Computed values

| Formula | Space group | Case | Method | Remark | Result |
|---|---|---|---|---|---|
| cubic antiperovskite GeOSr$_3$ | Pm-3m | - | BEEF-vdW | doubtful | lowest optical phonon at the zone centre (negative if imaginary) 61.39 cm⁻¹ |
| HgMgSe$_2$ | P-4m2 | +1.2% biaxial strain in the (001) plane | r2SCAN | - | lowest optical phonon at the zone centre (negative if imaginary) 39.14 cm⁻¹; mean lattice thermal conductivity at 300 K 1.917 W/(m K); lattice thermal conductivity across the c axis at 300 K 2.153 W/(m K); lattice thermal conductivity along the c axis at 300 K 1.445 W/(m K); mean lattice thermal conductivity at 300 K with a single isotope of each element 1.940 W/(m K) |
| Ga$_5$InP$_3$Sb$_3$ | P3m1 | -1% biaxial strain in the (11-20) plane | r2SCAN | - | lowest optical phonon at the zone centre (negative if imaginary) 26.78 cm⁻¹ |
| Rh7Ga | Fm-3m | +0.8% uniaxial strain along [001] | GFN1-xTB (tight binding) | - | lowest optical phonon at the zone centre (negative if imaginary) 108.0 cm⁻¹ |
| Ga$_2$Mg$_3$Rh | Immm | - | r2SCAN | - | lowest optical phonon at the zone centre (negative if imaginary) 81.00 cm⁻¹ |
| Au$_8$CoCu | Cmmm | - | PET-OMat-S (machine-learned potential) | not the ground state; doubtful: it relaxed to a cell whose proportions differ from the given one's by over 8% | lowest optical phonon at the zone centre (negative if imaginary) 49.50 cm⁻¹ |
| Pb$_2$Rh | I4/mcm | on the lattice of RhSn2 | r2SCAN | - | lowest optical phonon at the zone centre (negative if imaginary) 80.76 cm⁻¹ |
| CdPtY$_2$ | Fm-3m | - | PBEsol | - | lowest optical phonon at the zone centre (negative if imaginary) 36.64 cm⁻¹ |
| YRhAuAg | Pmmm | - | PBEsol | - | lowest optical phonon at the zone centre (negative if imaginary) 103.1 cm⁻¹; electron-phonon coupling constant λ 0.067; electrons' mean free path at 300 K 62.90 nm |
| AsBa$_2$Cs$_2$Sb | P4mm | at 0.5 GPa | r2SCAN | - | lowest optical phonon at the zone centre (negative if imaginary) 22.28 cm⁻¹; mean electronic relative permittivity 5.957; long-wavelength refractive index (mean over directions) 2.441 |
| CrSc$_5$ | Cmmm | - | PET-OMat-S (machine-learned potential) | not the ground state | lowest optical phonon at the zone centre (negative if imaginary) 70.85 cm⁻¹ |
| GaNiTi | P-62m | +0.5% biaxial strain in the (10-10) plane | PBEsol | - | lowest optical phonon at the zone centre (negative if imaginary) 129.1 cm⁻¹ |
| AlTe | R3m | at 2 GPa | rev-vdW-DF2 | - | lowest optical phonon at the zone centre (negative if imaginary) 49.70 cm⁻¹; mean lattice thermal conductivity at 300 K 10.64 W/(m K); lattice thermal conductivity across the c axis at 300 K 14.29 W/(m K); mean lattice thermal conductivity at 300 K with a single isotope of each element 11.57 W/(m K) |
| La2Tl2SSe3 | P3m1 | - | PET-OMAD-S (machine-learned potential) | - | lowest optical phonon at the zone centre (negative if imaginary) 30.65 cm⁻¹ |
| Au$_3$LiY$_4$ | P4/mmm | +1.2% biaxial strain in the (001) plane | PBEsol | - | lowest optical phonon at the zone centre (negative if imaginary) 36.84 cm⁻¹ |
| CaCd$_2$O$_3$ | P-3m1 | - | r2SCAN | - | lowest optical phonon at the zone centre (negative if imaginary) 94.18 cm⁻¹; mean lattice thermal conductivity at 300 K 7.198 W/(m K); lattice thermal conductivity across the c axis at 300 K 7.817 W/(m K); lattice thermal conductivity along the c axis at 300 K 5.961 W/(m K); mean lattice thermal conductivity at 300 K with a single isotope of each element 7.301 W/(m K) |